Calculated properties

Task: estimate the MACE-MPA-0 (machine-learned potential) result for Rh$_{3}$LaB (Pm-3m) ([001] axis strained uniaxially by +2.25%).
Answer: strain energy 4.466 meV/atom and uniaxial stress (tension positive) 4.001 GPa

Q: What does CHGNet 0.3.0+D3(BJ) (machine-learned potential) give for LaSb$_{5}$O$_{12}$ (R-3m) (biaxially strained by +2.4% in the (0001) plane)?
A: The strain energy is 8.597 meV/atom and the mean in-plane stress σ$_{∥}$ (positive = tensile) is 3.853 GPa.

Task: estimate the r2SCAN result for Sc4Ir7Co (C2/m) (+0.8% uniaxial strain along [001]) (remark: doubtful: it includes the strain energy of another functional's geometry).
Answer: strain energy -0.366 meV/atom

Task: estimate the SevenNet-l3i5 (machine-learned potential) result for TaFePb$_{2}$O$_{6}$ (Fm-3m) ([111] axis strained uniaxially by +3%) (remark: not the ground state).
Answer: strain energy 7.166 meV/atom and uniaxial stress (tension positive) 5.802 GPa

Task: estimate the MACE-MPA-0 (machine-learned potential) result for Pd2Ni2SiGe3 (Pm) (+1.2% biaxial strain in the (001) plane).
Answer: strain energy 2.096 meV/atom and mean in-plane stress σ$_{∥}$ (positive = tensile) 1.881 GPa

Task: estimate the GFN1-xTB (tight binding) result for CuPt-ordered In2PAs (R3m) (+2% biaxial strain in the (0001) plane).
Answer: strain energy 6.575 meV/atom and mean in-plane stress σ$_{∥}$ (positive = tensile) 1.925 GPa

Q: What does PBEsol give for AlGaAsSb (R3m) (strained +6.75% in shear between [0001] and [1-100])?
A: The strain energy is 10.28 meV/atom and the shear stress component is 1.841 GPa.

Task: estimate the PET-OMAD-S (machine-learned potential) result for InBP$_{2}$ (P-4m2) (biaxially strained by +4.5% in the (001) plane).
Answer: strain energy 30.51 meV/atom and mean in-plane stress σ$_{∥}$ (positive = tensile) 6.009 GPa

Q: What does r2SCAN+D3(BJ) give for Ga4TeSe3 (P2/m) (+1.5% biaxial strain in the (001) plane)?
A: The strain energy is 3.945 meV/atom and the mean in-plane stress σ$_{∥}$ (positive = tensile) is 1.644 GPa.

Q: What does PBEsol give for a two-dimensional (2D) nanosheet of GeSSe (strained +1% along both in-plane axes)?
A: The strain energy is 1.389 meV/atom and the mean in-plane 2D stress (positive = tensile) is 0.972 N/m.

Task: estimate the CHGNet 0.3.0 (machine-learned potential) result for Ba$_{2}$Sb$_{2}$O$_{5}$ (P2$_{1}$/c) (biaxially strained by +2% in the (001) plane).
Answer: strain energy 3.320 meV/atom and mean in-plane stress σ$_{∥}$ (positive = tensile) 1.314 GPa

Task: estimate the Stillinger-Weber (force field) result for ZnCd$_{2}$S$_{2}$Se (P3m1) (strained +4.5% in shear between [0001] and [1-100]).
Answer: strain energy 5.296 meV/atom and shear stress component 1.559 GPa

Q: What does PBE give for VTa$_{3}$Ti$_{4}$C$_{8}$ (C2/m) ([001] axis strained uniaxially by -1.2%)?
A: The strain energy is 2.410 meV/atom and the uniaxial stress (tension positive) is -5.845 GPa.

Q: What does MEAM (force field) give for FeCo (Cmmm) ([001] axis strained uniaxially by +0.5%)?
A: The strain energy is 0.200 meV/atom and the uniaxial stress (tension positive) is 1.125 GPa.

Q: What does PET-OMAD-S (machine-learned potential) give for Zr$_{3}$Hf$_{3}$C$_{2}$N$_{2}$ (Pm) ((010) plane strained biaxially by +1.6%, remaining dimensions unchanged)?
A: The strain energy is 8.902 meV/atom and the mean in-plane stress σ$_{∥}$ (positive = tensile) is 6.115 GPa.

Q: What does Stillinger-Weber (force field) give for HgCd$_{3}$STe$_{3}$ (Pm) ((100) plane strained biaxially by +1%, remaining dimensions unchanged)?
A: The strain energy is 2.126 meV/atom and the mean in-plane stress σ$_{∥}$ (positive = tensile) is 1.065 GPa.

Task: estimate the GFN1-xTB (tight binding) result for ordered Ge$_{0.25}$Si$_{0.75}$ (P2/m) ([100] axis strained uniaxially by -1%).
Answer: strain energy 1.043 meV/atom and uniaxial stress (tension positive) -1.477 GPa

Task: estimate the rigid-ion Morse (force field) result for Al$_{2}$O$_{3}$ (R3m) ([0001] axis strained uniaxially by +1.6%).
Answer: strain energy 2.066 meV/atom and uniaxial stress (tension positive) 4.746 GPa

Task: estimate the GFN1-xTB (tight binding) result for Ga2AlP3 (P3m1) (+2.4% uniaxial strain along [1-100]).
Answer: strain energy 3.940 meV/atom and uniaxial stress (tension positive) 2.401 GPa

Task: estimate the r2SCAN result for MnO$_{2}$ (P4$_{2}$nm) ((001) plane strained biaxially by +3%, remaining dimensions unchanged) (remark: doubtful).
Answer: strain energy 25.13 meV/atom

Q: What does PET-OMat-S (machine-learned potential) give for V$_{2}$ZnCdO$_{7}$ (C2) (biaxially strained by +2.25% in the (001) plane)?
A: The strain energy is 3.730 meV/atom and the mean in-plane stress σ$_{∥}$ (positive = tensile) is 1.897 GPa.

Q: What does MACE-MPA-0 (machine-learned potential) give for In2GaAl3N6 (Cm) (-0.8% uniaxial strain along [010])?
A: The strain energy is 0.599 meV/atom and the uniaxial stress (tension positive) is -1.942 GPa.

Task: estimate the PBEsol result for ordered Hf$_{0.5}$Ti$_{0.5}$O$_{2}$ (I-4m2) ([001] axis strained uniaxially by +1%).
Answer: strain energy 0.425 meV/atom and uniaxial stress (tension positive) 1.264 GPa

Task: estimate the PBE result for Nb3MoSe8 (Pmm2) (+3% biaxial strain in the (010) plane) (remark: doubtful: it includes the strain energy of another functional's geometry).
Answer: strain energy 11.58 meV/atom

Q: What does EAM (force field) give for MoAl2 (P4/mmm) (+0.75% biaxial strain in the (001) plane)?
A: The strain energy is 0.687 meV/atom and the mean in-plane stress σ$_{∥}$ (positive = tensile) is 0.665 GPa.

Q: What does PBEsol give for GeSc2SeTe3 (Imm2) (+1.5% uniaxial strain along [001])?
A: The strain energy is 1.950 meV/atom and the uniaxial stress (tension positive) is 1.642 GPa.

Q: What does PET-OMat-S (machine-learned potential) give for NiCo$_{3}$B$_{2}$ (Fmm2) (+1.5% [010] uniaxial strain, lateral dimensions fixed)?
A: The strain energy is 2.504 meV/atom and the uniaxial stress (tension positive) is 6.173 GPa.

Q: What does MACE-MPA-0 (machine-learned potential) give for SnTiPb$_{2}$O$_{6}$ (Pmm2) ((100) plane strained biaxially by +1.5%, remaining dimensions unchanged)?
A: The strain energy is 4.129 meV/atom and the mean in-plane stress σ$_{∥}$ (positive = tensile) is 3.068 GPa.

Q: What does PBEsol give for ordered MgS$_{0.5}$Se$_{0.5}$ (P3m1) ([0001] axis strained uniaxially by +2%)?
A: The strain energy is 1.506 meV/atom and the uniaxial stress (tension positive) is 1.049 GPa.

Q: What does EAM (force field) give for A15 PtMo$_{3}$ (Pm-3n) (biaxially strained by -1% in the (111) plane)?
A: The strain energy is 3.707 meV/atom and the mean in-plane stress σ$_{∥}$ (positive = tensile) is -3.714 GPa.

Task: estimate the r2SCAN+D3(BJ) result for H$_{4}$SnN$_{2}$F$_{2}$ (C2/m) (strained +2.25% in shear between [001] and [010]).
Answer: strain energy 0.107 meV/atom and shear stress component 0.180 GPa

Q: What does PBEsol give for AlGaInScO$_{6}$ (R3) (biaxially strained by -1.5% in the (0001) plane)?
A: The strain energy is 6.437 meV/atom and the mean in-plane stress σ$_{∥}$ (positive = tensile) is -6.272 GPa.